Simulation summary

Crystal	System	Functional	Remark	Ge segregation energy relative to the film centre, negative when favourable [eV per Ge]
m-Hf0.5Zr0.5O2 (111) slab in vacuum (P21/c, 6 cation layers)	Hf and Zr in alternate planes, bare, doped with 1 Ge for Hf per 49 Å² cell, dopants in the outermost cation layer	PBEsol on r²SCAN+rVV10 geometries	the same calculation in r2SCAN+rVV10 missed its lab check; includes a lasting rearrangement of the host	-0.906